[r2SCAN] TiSi2 (Cmcm, #63), unsupported Ø 1.51 nm nanowire with [001] axial orientation, made, 45 atoms per repeat, as Ti15Si30 (remark: not checked against measurements; magnetic here, unlike the bulk, perhaps spuriously): excess energy over the bulk crystal (0 K) = 0.446 eV/atom, excess energy per nominal surface area (0 K) = 1.90 J/m²
[RPBE on rescaled r²SCAN geometries] Al3Ir (P63/mmc), free-standing 0.43 nm diameter [2-1-10] nanowire, 4 atoms per repeat, as Al3Ir (remark: not checked against measurements; run without spin, though it may be magnetic): excess energy over the bulk crystal (0 K) = 1.464 eV/atom, excess energy per nominal surface area (0 K) = 1.60 J/m²
[RPBE on rescaled r²SCAN geometries] TiN (Fm-3m, #225), unsupported Ø 1.26 nm nanowire with [111] axial orientation, made, 96 atoms per repeat, as Ti48N48 (remark: not checked against measurements): excess energy over the bulk crystal (0 K) = 0.462 eV/atom, excess energy per nominal surface area (0 K) = 2.41 J/m²
[RPBE on rescaled r²SCAN geometries] PdSi (Pnma, #62), self-supporting film (orientation (010), thickness 0.52 nm), 3 atomic layers (remark: not checked against measurements): excess energy over the bulk crystal (0 K) = 0.389 eV/atom, excess energy per nominal surface area (0 K) = 1.07 J/m²